{"compound": "V3W2Al", "space_group": "#123", "method": "PBEsol", "remark": "doubtful: the average over energy may be far from the value at the Fermi level itself, and can even change the other way", "density of states N(E) averaged over approximately EF ± 0.4 eV [states/eV per atom]": 0.848}
{"compound": "CaNiSi2", "space_group": "C2/c", "system": "As substituting for Si (4-fold site), 1 in 16", "method": "PBEsol", "density of states N(E) averaged over approximately EF ± 0.4 eV [states/eV per atom]": 0.399}
{"compound": "Heusler MnFe2Al", "space_group": "#225", "system": "Mo-for-Mn substitution, site fraction 1/8", "method": "r2SCAN", "remark": "not the ground state; doubtful", "density of states N(E) averaged over approximately EF ± 0.4 eV [states/eV per atom]": 0.955, "spin polarization near the Fermi level [%]": -46.24, "net spin magnetisation per cell [μ_B]": 57.27, "largest single-site spin moment (m_max) [μ_B]": 2.819}
{"compound": "TiCuAl2", "space_group": "#1", "system": "neutral Al vacancy (next to 9 Al and 3 Cu), calculated in a cell of 36 atoms", "method": "PBEsol", "density of states N(E) averaged over approximately EF ± 0.4 eV [states/eV per atom]": 0.695}
{"compound": "Mo5Al3", "space_group": "#15", "method": "r2SCAN", "density of states N(E) averaged over approximately EF ± 0.4 eV [states/eV per atom]": 0.571}
{"compound": "AgCu2", "space_group": "#227", "system": "In-for-Ag substitution, site fraction 1/8", "method": "HSE06", "density of states N(E) averaged over approximately EF ± 0.4 eV [states/eV per atom]": 0.260}
{"compound": "Heusler LiNi2Ge", "space_group": "Fm-3m", "system": "Cu substituting for Ni, 1 in 16", "method": "PBEsol", "density of states N(E) averaged over approximately EF ± 0.4 eV [states/eV per atom]": 0.564}
{"compound": "MoPd6Al", "space_group": "#123", "system": "neutral Mo vacancy, calculated in a cell of 32 atoms", "method": "OFR2", "density of states N(E) averaged over approximately EF ± 0.4 eV [states/eV per atom]": 0.605, "net spin magnetisation per cell [μ_B]": 0.000, "largest single-site spin moment (m_max) [μ_B]": 0.000}
{"compound": "Y6P3TeSe2", "space_group": "P-1", "system": "Cl substituting for P (site 2 of 2), 1 in 9", "method": "LDA", "density of states N(E) averaged over approximately EF ± 0.4 eV [states/eV per atom]": 0.359}
{"compound": "Ti2CoCu", "space_group": "#99", "method": "r2SCAN", "density of states N(E) averaged over approximately EF ± 0.4 eV [states/eV per atom]": 0.712, "spin polarization near the Fermi level [%]": -15.53, "largest single-site spin moment (m_max) [μ_B]": 1.699}
{"compound": "TiAl7", "space_group": "#225", "system": "neutral Al vacancy (next to 12 Al), calculated in a cell of 32 atoms", "method": "HSE06", "density of states N(E) averaged over approximately EF ± 0.4 eV [states/eV per atom]": 0.494}
{"compound": "Pt12Pd3Ga", "space_group": "P4/mmm", "method": "TM", "density of states N(E) averaged over approximately EF ± 0.4 eV [states/eV per atom]": 1.257}
{"compound": "Sr5PtAg2", "space_group": "#2", "system": "Co-for-Pt substitution, site fraction 1/4", "method": "HSE06", "density of states N(E) averaged over approximately EF ± 0.4 eV [states/eV per atom]": 0.518}
{"compound": "Zr5P2S4", "space_group": "#166", "method": "r²SCAN+D3(BJ)", "density of states N(E) averaged over approximately EF ± 0.4 eV [states/eV per atom]": 0.345}
{"compound": "Mo12IrNiAl2", "space_group": "#25", "system": "neutral Al vacancy (site 1 of 2), calculated in a cell of 32 atoms", "method": "LDA", "remark": "doubtful: the average over energy may be far from the value at the Fermi level itself, and can even change the other way", "density of states N(E) averaged over approximately EF ± 0.4 eV [states/eV per atom]": 0.884}
{"compound": "TaVAl6", "space_group": "P4/mmm", "method": "HSE06", "density of states N(E) averaged over approximately EF ± 0.4 eV [states/eV per atom]": 0.116}
{"compound": "Hf3TaSe8", "space_group": "P-3m1", "method": "r²SCAN+rVV10", "density of states N(E) averaged over approximately EF ± 0.4 eV [states/eV per atom]": 0.242}
{"compound": "Y4SeS2", "space_group": "R-3m", "system": "P substituting for S, 1 in 8", "method": "PBEsol", "density of states N(E) averaged over approximately EF ± 0.4 eV [states/eV per atom]": 0.584}
{"compound": "NbWCrN3", "space_group": "Cm", "system": "neutral W vacancy, 24-atom cell", "method": "PBEsol", "density of states N(E) averaged over approximately EF ± 0.4 eV [states/eV per atom]": 0.454, "spin polarization near the Fermi level [%]": 3.37, "net spin magnetisation per cell [μ_B]": 1.89, "largest single-site spin moment (m_max) [μ_B]": 1.717}
{"compound": "SrCu2O3", "space_group": "#65", "system": "Co-for-Cu substitution, 8.33% Co doping", "method": "HSE06", "density of states N(E) averaged over approximately EF ± 0.4 eV [states/eV per atom]": 0.000, "net spin magnetisation per cell [μ_B]": 2, "largest single-site spin moment (m_max) [μ_B]": 2.575}
{"compound": "Sr2LaFe3O9", "space_group": "#164", "system": "Mn-for-Fe substitution (site 1 of 2), site fraction 1/9", "method": "r2SCAN", "density of states N(E) averaged over approximately EF ± 0.4 eV [states/eV per atom]": 0.191, "spin polarization near the Fermi level [%]": -6.05, "net spin magnetisation per cell [μ_B]": 36.08, "largest single-site spin moment (m_max) [μ_B]": 3.464}
{"compound": "MgScZr2", "space_group": "Pmm2", "system": "neutral Mg-on-Zr antisite (next to 4 Mg, 2 Sc and 6 Zr), 32-atom cell", "method": "r2SCAN", "density of states N(E) averaged over approximately EF ± 0.4 eV [states/eV per atom]": 1.053}
{"compound": "Hf6NiSe2", "space_group": "P31m", "system": "neutral H interstitial, 27-atom cell", "method": "r²SCAN+rVV10", "density of states N(E) averaged over approximately EF ± 0.4 eV [states/eV per atom]": 0.539}
{"compound": "Co5Ni", "space_group": "#189", "system": "neutral Co vacancy (next to 10 Co and 2 Ni), calculated in a cell of 36 atoms", "method": "r2SCAN", "density of states N(E) averaged over approximately EF ± 0.4 eV [states/eV per atom]": 0.815, "spin polarization near the Fermi level [%]": -66.83, "net spin magnetisation per cell [μ_B]": 53.78, "largest single-site spin moment (m_max) [μ_B]": 1.836}
{"compound": "CoAg4Al3", "space_group": "R3m", "method": "PBEsol", "density of states N(E) averaged over approximately EF ± 0.4 eV [states/eV per atom]": 0.433, "spin polarization near the Fermi level [%]": -14.76, "largest single-site spin moment (m_max) [μ_B]": 0.621}
{"compound": "ZrMn6GaGe5", "space_group": "#187", "system": "Al-for-Ge substitution (site 4 of 4), site fraction 1/15", "method": "r²SCAN+rVV10", "density of states N(E) averaged over approximately EF ± 0.4 eV [states/eV per atom]": 0.462, "spin polarization near the Fermi level [%]": -19.51, "net spin magnetisation per cell [μ_B]": 38.78, "largest single-site spin moment (m_max) [μ_B]": 2.523}
{"compound": "ZrSn3S6Te2", "space_group": "#8", "method": "r²SCAN+SOC", "density of states N(E) averaged over approximately EF ± 0.4 eV [states/eV per atom]": 0.173}
{"compound": "Co5Pd3", "space_group": "I4/mmm", "method": "HSE06", "density of states N(E) averaged over approximately EF ± 0.4 eV [states/eV per atom]": 0.376, "spin polarization near the Fermi level [%]": -47.13, "largest single-site spin moment (m_max) [μ_B]": 2.248}
{"compound": "Ti2AgAuZn4", "space_group": "#123", "method": "PBEsol", "density of states N(E) averaged over approximately EF ± 0.4 eV [states/eV per atom]": 0.893}
{"compound": "ZrNbSb", "space_group": "#62", "system": "neutral Zr vacancy, calculated in a cell of 24 atoms", "method": "HSE06", "density of states N(E) averaged over approximately EF ± 0.4 eV [states/eV per atom]": 0.344}
{"compound": "WMnPd14", "space_group": "#123", "system": "neutral Pd vacancy (site 3 of 5), calculated in a cell of 32 atoms", "method": "HSE06", "density of states N(E) averaged over approximately EF ± 0.4 eV [states/eV per atom]": 0.606, "spin polarization near the Fermi level [%]": -13.47, "net spin magnetisation per cell [μ_B]": 9.666, "largest single-site spin moment (m_max) [μ_B]": 4.466}
{"compound": "LaPd4Sn2", "space_group": "#136", "method": "WC", "density of states N(E) averaged over approximately EF ± 0.4 eV [states/eV per atom]": 0.575}